Computed values

Q: What does rev-vdW-DF2 give for monoclinic AgAuS in P21/m?
A: The calculated band gap is 0.3 eV.

Task: estimate the DFT-HSE06 result for monoclinic ordered CdGa1.5Al0.5In in C2/m.
Answer: calculated band gap 0.0 eV

Task: estimate the DFT-HSE06 result for VMoNi4 in Pmmn.
Answer: calculated band gap 0.0 eV

Task: estimate the DFT-HSE06 result for cubic ZrPt2In in Fm-3m.
Answer: calculated band gap 0.0 eV

Task: estimate the r²SCAN+D3(BJ) result for trigonal ordered Ga0.875Al0.125Te0.375Se0.625 in P3m1 ((0001) plane strained biaxially by -0.75%).
Answer: calculated band gap 1.0 eV

Q: What does DFT-r2SCAN give for tetragonal VPd2Au in P4/mmm?
A: The calculated band gap is 0.0 eV.

Task: estimate the HISS result for monoclinic RhCoNi2Cu2 in Cm.
Answer: calculated band gap 0.0 eV

Task: estimate the DFT-HSE06 result for orthorhombic NiFe3O6 in Cmmm (remark: not the ground state).
Answer: calculated band gap 0.0 eV

Task: estimate the PBEsol+DMFT result for tetragonal Tl2MnGeTe4 in I-42m.
Answer: calculated band gap 0.9 eV

Task: estimate the rVV10 result for CCl2F3I in Cmce (-1.2% uniaxial strain along [001]).
Answer: calculated band gap 1.8 eV

Task: estimate the HSE06+D3 result for beta-As2Te3 (uniaxial strain ε = +2.4% along [0001]).
Answer: calculated band gap 0.5 eV
In experiments on unstrained As2Te3 (amorphous), the optical gap is 0.82 eV (298 K, Tauc extrapolation, quadratic law, optical absorption).

Q: What does DFT-PBEsol give for monoclinic Ca2Ag2MnNi7 in Pm?
A: The calculated band gap is 0.0 eV.

Task: estimate the HSE06+D3(BJ) result for rhombohedral As4Te3 in R-3m.
Answer: calculated band gap 0.0 eV

Task: estimate the r²SCAN+SOC result for Ag9Zn in Pmmm.
Answer: calculated band gap 0.0 eV

Q: What does BEEF-vdW give for Sc4CSeS2 in Imma (Imma order with 62% unlike pairs)?
A: The calculated band gap is 0.0 eV.

Task: estimate the HLE17 result for monoclinic Au4Ag2Cd3 in C2/m ((010) plane strained biaxially by -2.4%, remaining dimensions unchanged).
Answer: calculated band gap 0.0 eV

Q: What does r²SCAN+rVV10 give for orthorhombic Lu2SeO5 in Aem2?
A: The calculated band gap is 3.3 eV.

Q: What does DFT-HSE06 give for monoclinic La3Al15Si5O37 in Cc?
A: The calculated band gap is 6.1 eV.

Task: estimate the DFT-PBEsol result for monoclinic NbCo3NiAg in Cm (ordering with Cm symmetry, 33% of pairs unlike).
Answer: calculated band gap 0.0 eV

Task: estimate the DFT-r2SCAN result for rhombohedral LiCa2AgCl6 in R3 (pressure: 1.5 GPa).
Answer: calculated band gap 4.4 eV

Q: What does r²SCAN+D3(BJ) give for cubic Rb2LiAsF6 in Fm-3m (uniaxial strain ε = -2.4% along [001])?
A: The calculated band gap is 4.9 eV.

Task: estimate the vdW-DF-cx result for rhombohedral MgPbSSe in R3m (under uniaxial strain of +2.4% in the [0001] direction, other dimensions fixed).
Answer: calculated band gap 0.7 eV

Task: estimate the DFT-HSE06 result for orthorhombic Ni4InSn2Sb in Pmm2 (using the Au4InSn2Sb cell parameters).
Answer: calculated band gap 0.0 eV

Task: estimate the DFT-HSE06 result for monoclinic LaCoNiGa5 in C2/m.
Answer: calculated band gap 0.0 eV